{"formula": "InGa2BAs4", "sg": "R3m", "case": "(11-20) surface, 5.9 Å film", "xc": "HSE03", "theoretical Eg [eV]": 0.53}
{"formula": "CeNiGa₆", "sg": "#123", "case": "neutral missing cerium atom, 32-atom cell", "xc": "PBEsol", "remark": "doubtful", "spin polarisation near the Fermi level [%]": 12.24, "net μ_spin per cell [Bohr magnetons]": 0.599}